a-InGaZnO4 (cooling rate 3 K/ps), O atom (bonded to 1 In, 1 Ga and 1 Zn; to 1 In, 1 Ga and 2 Zn without the defect; 2.25 Å from the defect) at an O vacancy (charge +2; the missing O was bonded to 1 In, 1 Ga and 2 Zn; nearest metals Zn at 2.2 Å, In at 2.5 Å, Ga at 2.7 Å, Zn at 3.0 Å and In at 3.5 Å) / HSE06 on r2SCAN geometries (remark: such values missed their lab check; a learned potential made the glass; includes a lasting rearrangement of the glass) / C_Q(¹⁷O): -2.08 MHz